DFT results

monoclinic AlLiSe2SiTe2 (C2, no. 5), start: r²SCAN; GW (G0W0 from r2SCAN); theoretical electronic band gap: 3.38 eV
BiNb2SbO8 (P21); DFT-HSE06; theoretical electronic band gap: 3.97 eV
orthorhombic O4SnW (Pbcn, no. 60); DFT-HSE06; theoretical electronic band gap: 3.35 eV; vs expt.: O4SnW (β, P213): band gap = 2.7 eV (approximate)
monoclinic Ge11O48RuSi12 (C2, no. 5); DFT-HSE06; theoretical electronic band gap: 3.01 eV
MgAl4ON4 (R3m); HSE06+D3; theoretical electronic band gap: 5.91 eV
trigonal Cs17CuPr18S36 (P3m1, no. 156); HSEsol (remark: 4f levels left out); theoretical electronic band gap: 2.84 eV
orthorhombic AlLiO4Zn2 (Pmn2_1, no. 31); DFT-HSE06; theoretical electronic band gap: 4.47 eV
rhombohedral CaO4U; DFT-HSE06; theoretical electronic band gap: 3.80 eV
tetragonal F6NaNbRb2 (I4/mmm, no. 139); DFT-r2SCAN; theoretical electronic band gap: 0.72 eV
rhombohedral CH4S6 (R3, no. 146); DFT-HSE06; theoretical electronic band gap: 2.71 eV
TlYTeSe (R3m), start: r²SCAN; GW (G0W0 from r2SCAN); theoretical electronic band gap: 1.86 eV
monoclinic C2Ta2Ti (C2/c, no. 15); DFT-r2SCAN; theoretical electronic band gap: 0.00 eV
CuZn2ScO4 (P-3m1); DFT-HSE06; theoretical electronic band gap: 2.78 eV
K2LaSb3O10 (Pnn2); DFT-HSE06; theoretical electronic band gap: 2.53 eV
tetragonal GeN2Zn (P-4m2, no. 115); DFT-HSE06; theoretical electronic band gap: 2.51 eV; vs expt.: GeN2Zn (Pna21): band gap = 3.2 eV
LaGeO2N (C2/c); DFT-HSE06; theoretical electronic band gap: 4.61 eV
tetragonal Bi4O8TeY2 (I4/mmm, no. 139); r2SCAN+rVV10; theoretical electronic band gap: 0.43 eV
ScNi4Si (Cmmm); DFT-r2SCAN; theoretical electronic band gap: 0.00 eV
BiCuF8 (P-1); HSE06+D3; theoretical electronic band gap: 1.57 eV
tetragonal Be3O7Zr2 (P-42_1m, no. 113); DFT-HSE06; theoretical electronic band gap: 5.37 eV
rhombohedral As2O6Sr3 (R-3m, no. 166); DFT-HSE06; theoretical electronic band gap: 4.38 eV
monoclinic Ca2O10PbSi2Sn (P2_1, no. 4); DFT-HSE06; theoretical electronic band gap: 3.23 eV
tetragonal Hg5K16Te8 (P4/mmm, no. 123); G0W0 with spin-orbit coupling; theoretical electronic band gap: 1.91 eV
tetragonal ordered AlSb0.5P0.5 (P-4m2, no. 115); DFT-HSE06; theoretical electronic band gap: 1.22 eV
cubic Cd6HfO8 (Fm-3m, no. 225); DFT-r2SCAN; theoretical electronic band gap: 0.74 eV
rhombohedral Ba3O12SrTh4 (R3c, no. 161); DFT-HSE06; theoretical electronic band gap: 5.17 eV
monoclinic B2BiNa3O6 (P2_1/c, no. 14); HSE06 with spin-orbit coupling; theoretical electronic band gap: 4.42 eV
MgZnGeSeBrCl3 (P3m1); HSEsol; theoretical electronic band gap: 2.89 eV
hexagonal N2OTiZn2 (P6_3mc, no. 186); DFT-HSE06; theoretical electronic band gap: 3.56 eV
cubic Ce3CmO8 (Pm-3m, no. 221); DFT-HSE06; theoretical electronic band gap: 1.74 eV
orthorhombic GaMg2NaTe4 (Pnma, no. 62); DFT-HSE06; theoretical electronic band gap: 2.37 eV
monoclinic O5Te2 (P2_1, no. 4); DFT-HSE06; theoretical electronic band gap: 3.21 eV